Simulation summary

When Tl<sub>2</sub>ZnTe<sub>2</sub> in Ibam is calculated with r2SCAN meta-GGA, the enthalpy of formation is -0.41 eV/atom.
We ran r2SCAN meta-GGA on the CaPr<sub>2</sub>YZn<sub>2</sub>(210) surface in P2<sub>1</sub>/m and found that its surface formation energy is 0.94 J/m^2.
We ran r2SCAN+U on the Pb<sub>2</sub>Ni<sub>3</sub>O<sub>8</sub>(201) surface in C2/m (spin-restricted) and found that its surface formation energy is 1.09 J/m^2.
We ran r2SCAN+rVV10 on OsIrGeAs<sub>3</sub> in Pm and found that its G is 124 GPa and its Young's modulus of elasticity is 301 GPa.
When TlSb<sub>3</sub>S<sub>5</sub> in P2<sub>1</sub>/c is calculated with r2SCAN+rVV10, the net spin moment is 0.00 μB/atom.
When Cu<sub>2</sub>InO<sub>4</sub> in R-3m is calculated with r2SCAN meta-GGA, the mass density is 6.40 g/cm3, the ΔE vs. competing phases is 54 meV per atom, the cohesive energy (E<sub>coh</sub>) is 4.13 eV/atom and the density of states at the Fermi level is 0.47 per eV per atom.
We ran DD-RSH-CAM with spin-orbit coupling on MgPtO<sub>3</sub> in R-3 and found that its calculated excess of the smallest direct bandgap over the fundamental bandgap at the DD-RSH-CAM level is 0.10 eV.
When Pb<sub>2</sub>BiIn<sub>3</sub>S<sub>8</sub> in C2/m is calculated with r2SCAN meta-GGA, the mass density is 5.73 g/cm3, the ΔE vs. competing phases is 55 meV per atom and the cohesive energy (E<sub>coh</sub>) is 3.40 eV/atom.
When ordered In<sub>0.2</sub>Al<sub>0.8</sub>As in C222<sub>1</sub> is calculated with r2SCAN+rVV10, the cell volume per atom is 23.7 Å³ per atom.
We ran r2SCAN meta-GGA on PdAl<sub>3</sub>O<sub>6</sub>H<sub>2</sub> in P-3m1 and found that its mass density is 4.63 g/cm3, its ΔE vs. competing phases is 25 meV per atom, its cohesive energy (E<sub>coh</sub>) is 5.43 eV/atom and its density of states at the Fermi level is 0.04 per eV per atom.
We ran r2SCAN+rVV10 on MgSnN<sub>2</sub> in R-3m and found that its κ<sub>L</sub> along a at room temperature (BTE, r2SCAN) is 20.84 W/(m K), its b-axis κ<sub>l</sub> at room temperature obtained by solving the BTE with the r²SCAN functional is 20.84 W/(m K), its r2SCAN BTE lattice thermal conductivity along c at room temperature is 16.05 W/(m K), its Λ at κ<sub>cum</sub>/κ<sub>L</sub> = 0.5 (r2SCAN phonon BTE, 300 K) is 65.7 nm, its isotropic average of the lattice thermal conductivity tensor at room temperature without isotopic disorder (phonon Boltzmann equation, r2SCAN meta-GGA) is 20.11 W/(m K) and its Γ<sub>4ph</sub>/Γ<sub>total</sub> of heat-carrying phonons at room temperature (r2SCAN, BTE) is 4.7 %.
We ran r2SCAN meta-GGA on MgSi(BO3)2 in R-3 and found that its mass density is 3.45 g/cm3, its ΔE vs. competing phases is 61 meV per atom and its cohesive energy (E<sub>coh</sub>) is 6.36 eV/atom.